amorphous HfO2 with 6.7 OH per nm², reaction Hf(NMe2)4 → HfC8H24N4(H)* (in which the surface's O-H bond parts, with what it took from the surface in brackets; Hf(NMe2)4 = tetrakis(dimethylamido)hafnium) at a full inhibitor layer of butylamine (bound by BuNH2 + OH* → C4H10N* + H2O; 4.2 per nm²), 1.19 nm² cell
functional: r2SCAN+rVV10
remark: an unconfirmed saddle; one patch of a glass that a learned potential made
transition-state N–H distance (reacting atoms): 1.21 Å
transition-state O–H distance (reacting atoms): 1.31 Å

amorphous InGaZnO₄, O atom (neighbours Ga at 1.85 Å (which has 5 O), Zn at 2.02 Å (4 O), In at 2.09 Å (4 O); 3.32 Å from the defect) at an O vacancy holding two H (charge 0; as two H on metals; the missing O was bonded to 2 In and 1 Ga; nearest metals In at 2.0 Å, Ga at 2.0 Å, In at 2.9 Å, Ga at 3.6 Å and Ga at 3.9 Å)
functional: DFT (r2SCAN)
remark: not checked against measurements; a learned potential made the glass; includes a lasting rearrangement of the glass; with the core hole its sign may differ
initial-state contribution to the O 1s binding energy shift from the average over O atoms in the defect-free film: -0.33 eV
O 1s binding energy shift in the initial-state approximation, relative to the same atom without the defect: 0.55 eV

carbon in Fd3̄m, #227, Bi_C at the (111) intrinsic stacking fault, charge state +1
functional: PBEsol on rescaled r2SCAN geometries (VASP)
remark: not checked against measurements
segregation energy at the site closest to the fault plane (negative = bound): -0.868 eV

HZO in Pc, #7, Sc_Hf–Hᵢ pair, polar orthorhombic phase, Hf and Zr in alternate (001) planes, charge -2, C1 symmetry, atom: the defect's H, with 1 Zr, 1 Hf and 5 O as neighbours
functional: DFT (r2SCAN)
largest principal self-force constant with all other atoms frozen: 8.69 eV/Å²
intermediate principal value of the onsite force-constant tensor Φii (all other atoms clamped): 6.37 eV/Å²
lowest eigenvalue of the single-atom Hessian (all other atoms frozen): 4.06 eV/Å²
H − D isotopic difference in harmonic zero-point vibrational energy (ZPVE): 70 meV

amorphous In-Ga-Zn-O (In:Ga:Zn = 3:1:1), O atom (neighbours Ga at 1.87 Å (which has 5 O), In at 2.13 Å (5 O), In at 2.16 Å (6 O), In at 2.51 Å (6 O)), defect-free, melt-quenched sample 2, broadened by 1 eV, energy scale aligned to the experimental peak of ZnO
functional: r2SCAN with a full core hole
remark: such values missed their lab check; a learned potential made the glass
E_onset (O K-edge, σ = 0.25 Mb): 532.19 eV
O K-edge absorption centroid position in the 528–548 eV window: 538.34 eV
photon energy of the 1st of 3 absorption maxima at the oxygen K edge: 533.9 eV
energy position of oxygen K-edge XANES peak 2 of 3: 538.3 eV
O K-edge absorption peak energy (3rd of 3 peaks): 546.2 eV

initially clean β-Si₃N₄(101̄0) surface after adsorption of 4.5 HCl molecules per nm², lateral cell area of 1.32 nm²
functional: r2SCAN+rVV10
remark: a rebuilt layer, which a real surface needn't reach
nbb,broken per simulation cell: 3

SiO2 on the polar faces of 4H-SiC, Si atom (bonded to 3 O at 1.61 to 1.64 Å and 1 C at 1.90 Å; 2.4 Å from the defect's centre; 1.2 Å into the amorphous SiO2 from the interface at the C face (000-1) of 4H-SiC) at interstitial C (charge -1; spin moment 1 μB; 1.8 Å into the amorphous SiO2 from the interface at the C face (000-1) of 4H-SiC) in a stack
functional: PBEsol ΔSCF on HSE06 geometries
remark: atoms' shifts narrowly missed their lab check; one small model of the interface; the mean of any spin-split line; the frozen core made Si's shifts 12% too large in test molecules; includes this model's interface dipole
Si 2p BE shift (reference: mean peak position inside defect-free 4H-SiC): 0.65 eV

Pca2_1 ZrO₂ (001) slab in vacuum (6 cation layers), polar axis ∥ c, 1×2 cell (53 Å²), OH⁻ adsorption on the (+) face and H⁺ adsorption on the (−) face, 3 each per cell
functional: r2SCAN+rVV10
remark: not checked against measurements
average net cation charge from Bader analysis in cation layer 1, counted from the face with positive bound charge: 2.65 e
average net cation charge from Bader analysis in cation layer 2, counted from the face with positive bound charge: 2.68 e
average net cation charge from Bader analysis in cation layer 3, counted from the face with positive bound charge: 2.68 e
average net cation charge from Bader analysis in cation layer 4, counted from the face with positive bound charge: 2.67 e
average net cation charge from Bader analysis in cation layer 5, counted from the face with positive bound charge: 2.67 e
average net cation charge from Bader analysis in cation layer 6, counted from the face with positive bound charge: 2.64 e